Calculated properties

formula & symmetry & method & result \\
\hline
Ti5TaRu4 & P4/mmm & r2SCAN meta-GGA & mean Bader basin volume (Ti) 9.6 Å³; mean Bader basin volume (Ta) 22.1 Å³; mean Bader basin volume (Ru) 20.0 Å³ \\
Ba2ZnIn & P4/mmm & r2SCAN meta-GGA & mean Bader basin volume (Ba) 31.6 Å³; mean Bader basin volume (Zn) 38.1 Å³; mean Bader basin volume (In) 46.0 Å³ \\
Ba$_{3}$In$_{2}$Te$_{6}$ & C2/c & r2SCAN+rVV10 & mean Bader basin volume (Ba) 30.5 Å³; mean Bader basin volume (In) 22.4 Å³; mean Bader basin volume (Te) 47.9 Å³ \\
C16H17ClO2Sn & Cc & r2SCAN+rVV10 & mean Bader basin volume (Sn) 15.8 Å³; mean Bader basin volume (H) 6.9 Å³; mean Bader basin volume (C) 11.2 Å³; mean Bader basin volume (O) 15.8 Å³; mean Bader basin volume (Cl) 31.8 Å³ \\
ZnFe$_{2}$(PO$_{4}$)$_{2}$ & C2/c & r2SCAN+U & mean Bader basin volume (Zn) 9.7 Å³; mean Bader basin volume (Fe) 10.4 Å³; mean Bader basin volume (P) 2.7 Å³; mean Bader basin volume (O) 13.8 Å³ \\
LaTeF & P6$_{3}$/mmc & r2SCAN meta-GGA & mean Bader basin volume (La) 20.7 Å³; mean Bader basin volume (Te) 39.7 Å³; mean Bader basin volume (F) 12.6 Å³ \\
LaY$_{2}$Rh$_{2}$ & Cmcm & r2SCAN meta-GGA & mean Bader basin volume (La) 24.4 Å³; mean Bader basin volume (Y) 18.4 Å³; mean Bader basin volume (Rh) 33.1 Å³ \\
Ca$_{2}$Au$_{3}$GaAl$_{4}$ & P$\bar{4}$m2 & r2SCAN meta-GGA & mean Bader basin volume (Ca) 14.3 Å³; mean Bader basin volume (Au) 35.7 Å³; mean Bader basin volume (Ga) 24.0 Å³; mean Bader basin volume (Al) 10.1 Å³ \\
K$_{2}$HAt & Pnma & r2SCAN+rVV10 & mean Bader basin volume (K) 23.2 Å³; mean Bader basin volume (H) 18.9 Å³; mean Bader basin volume (At) 64.2 Å³ \\
TiAu$_{2}$Zn$_{6}$ & C2/m & r2SCAN meta-GGA & mean Bader basin volume (Ti) 10.7 Å³; mean Bader basin volume (Au) 22.1 Å³; mean Bader basin volume (Zn) 14.1 Å³ \\
Sc$_{3}$C$_{4}$ & P4/mnc & r2SCAN meta-GGA & mean Bader basin volume (Sc) 9.8 Å³; mean Bader basin volume (C) 13.8 Å³ \\
VW$_{2}$Al & P4$_{2}$/mmc & r2SCAN meta-GGA & mean Bader basin volume (V) 11.7 Å³; mean Bader basin volume (W) 20.0 Å³; mean Bader basin volume (Al) 7.7 Å³ \\